Simulation summary

A S–Ti defect pair (S$_{\mathrm{C}}$–Ti$_{\mathrm{Si}}$) in 4H-SiC (4H polytype, charge +1, spin 1/2, on the quasi-cubic site of C and the quasi-cubic site of Si, about Cs symmetry, nucleus: Si with 3 C at 1.84 to 1.85 Å and 1 S at 2.17 Å, 3.78 Å from the atom with the most spin, mean of 2 alike) was studied in PBEsol on HSE06 geometries (remark: not fully relaxed; the isotropic part lacks core polarization), where its isotropic part of the ²⁹Si hyperfine tensor equals -21.0 MHz and its axial component b of the ²⁹Si hyperfine tensor (A∥ = a + 2b) equals -1.66 MHz.